When F₅FeTl₂ in P4/mmm is calculated with r2SCAN meta-GGA, the formation energy is -2.3 eV per atom.
We ran rev-vdW-DF2 on NbSe₈Ta₂W in Pmm2 and found that its formation energy is -0.8 eV per atom.
We ran OFR2 on Hf4Pt4TlInSb2 in I-4 and found that its formation energy is -0.9 eV per atom.
When Pd₂Si₄TiZr in Pm is calculated with DFT (PBEsol), the formation energy is -0.6 eV per atom.